First-principles data

Q: What does PBEsol give for MgAgHg2Te4 (Ama2)?
A: The lowest optical phonon at the zone centre (negative if imaginary) is 20.64 cm⁻¹.

Task: estimate the HSE06 result for CuAl2-type FeGe2.
Answer: net moment 0.66 μB/atom

Task: estimate the HSE06 result for simple cubic BiBaO3 (at a pressure of 4.5 GPa) (remark: doubtful: the cells may differ in a second way, such as a distortion that only some of them made, so their differences needn't come from the stated change).
Answer: density of states within about 0.4 eV of the Fermi level 0.112 states/eV per atom

Q: What does PBEsol give for LiGaSnSe4 (I-4)?
A: The energy of formation is -0.63 eV/atom.

Q: What does TASK give for SrMg2P2 (I4/mmm) (on the lattice of BaMg2P2)?
A: The hole mass (harmonic mean over directions) is 0.544 m_e.

Q: What does r2SCAN give for NiFeF6 (#148) (cell parameters taken from FePdF6) (remark: doubtful: the cells may be in different spin or electronic states, so their differences needn't come from the stated change)?
A: The net moment is 0.75 μB/atom.

Q: What does PBEsol give for fct PtCo (-0.5% [001] uniaxial strain)?
A: The calculated band gap is 0.00 eV.
As measured, unstrained PtCo (phase not stated) has a band gap of 0 eV (metallic, no gap).

Q: What does MACE-MPA-0 (machine-learned potential) give for Al3CoTi2 (#65)?
A: The volume is 15.0 Å³/atom.

Task: estimate the r2SCAN-L result for PbSn4 (#164) (cell parameters taken from In4Pb).
Answer: calculated band gap 0.00 eV

Task: estimate the r2SCAN result for CuAl3P2S2 (P-4m2).
Answer: elastic constant C13 68.62 GPa, elastic constant C33 122.8 GPa, elastic constant C44 55.35 GPa, Poisson's ratio (Hill average) 0.290, longitudinal speed of sound in a polycrystal 7.133 km/s and transverse speed of sound in a polycrystal 3.878 km/s

Task: estimate the SOGGA11-X result for CCl2F3I (#64) (-1.2% [001] uniaxial strain).
Answer: calculated smallest direct gap 5.372 eV

Task: estimate the mBJ result for RhAuO2 (#166) (shear strain of +3.6% between the [1-100] and [0001] directions).
Answer: onset of strong absorption (10 per μm) 1.917 eV, reflectance at 589 nm 36.71 %, refractive index at 589 nm 3.799, extinction coefficient at 589 nm 0.990, refractive index at 193 nm 1.814 and extinction coefficient at 193 nm 1.048

Task: estimate the HSE06 result for Pt4GeTe5 (#166) (under biaxial strain of +2.4% in the (11-20) plane, other dimensions fixed).
Answer: density of states within about 0.2 eV of the Fermi level 0.412 states/eV per atom

Task: estimate the HSE12s result for InAl3AsSb3 (P3m1).
Answer: calculated band gap 0.94 eV

Q: What does HSE06 give for AgRbSiBr6 (#149)?
A: The calculated band gap is 2.89 eV.

Q: What does N12 give for Ta4Li3CsS12 (#204) (remark: doubtful: the gap is so narrow that the bands may be inverted)?
A: The mean electron mass is 0.10 m_e.